DFT results

HfVF6 in R-3 by r²SCAN => largest atomic moment 2.26 μB, magnetisation 0.00 T, lead of parallel spins over the best other order -2 meV per magnetic atom
RhCo3Si2 in R-3m by r²SCAN (remark: the magnetic order is undecided) => largest atomic moment 1.91 μB, magnetisation 0.55 T, size of the spin polarisation at Fermi level 27 %, lead of parallel spins over the best other order 2 meV per magnetic atom
TaMnBaN3 in Pna21 by r²SCAN => largest atomic moment 3.68 μB, magnetisation 0.00 T, lead of parallel spins over the best other order -117 meV per magnetic atom
V2TiO4 in P2/m by r²SCAN+U => largest atomic moment 2.04 μB, magnetisation 0.00 T, lead of parallel spins over the best other order -161 meV per magnetic atom
NiFeTb2Si2 in Pmn21 by r²SCAN (remark: 4f moments left out) => largest atomic moment 2.60 μB, magnetisation 0.00 T, size of the spin polarisation at Fermi level 0.00 %, lead of parallel spins over the best other order -98 meV per magnetic atom
Cr2PtPdFeTe4 in P3m1 by r²SCAN (remark: the magnetic order is undecided) => largest atomic moment 3.33 μB, magnetisation 0.15 T, size of the spin polarisation at Fermi level 45 %, lead of parallel spins over the best other order -198 meV per magnetic atom
MoInO3 in P4/nmm by r²SCAN => largest atomic moment 0.35 μB, magnetisation 0.00 T, lead of parallel spins over the best other order -14 meV per magnetic atom
Mo2SiO7 in P4/mbm by r²SCAN+rVV10 => largest atomic moment 0.51 μB, magnetisation 0.20 T, size of the spin polarisation at Fermi level 97 %, lead of parallel spins over the best other order 5 meV per magnetic atom
Ru2RbF6 in R-3m by r²SCAN => largest atomic moment 0.35 μB, magnetisation 0.08 T, size of the spin polarisation at Fermi level 100 %, lead of parallel spins over the best other order 5 meV per magnetic atom
Na3CrF4 in Pm-3m by r²SCAN+U => largest atomic moment 3.97 μB, magnetisation 0.57 T, size of the spin polarisation at Fermi level 95 %
Pt3Mn2S6 in R-3m by r²SCAN => largest atomic moment 3.99 μB, magnetisation 0.39 T, size of the spin polarisation at Fermi level 90 %, lead of parallel spins over the best other order 118 meV per magnetic atom
Y2RuO6 in P21/c by r²SCAN => largest atomic moment 0.89 μB, magnetisation 0.00 T, lead of parallel spins over the best other order -14 meV per magnetic atom